| compound | space group | case | theory | longest distance from B to its first shell of neighbours [Å] | change in volume [%] |
|---|---|---|---|---|---|
| AlB2N3 | Cm | at 4 GPa | r2SCAN+rVV10 | 1.478 | -2.049 |